OsSi (No. 221) by r²SCAN (remark: not checked against measurements) -> bulk Sharvin conductance per unit area in the [110] direction at room temperature 0.457 ×10¹⁵ S/m²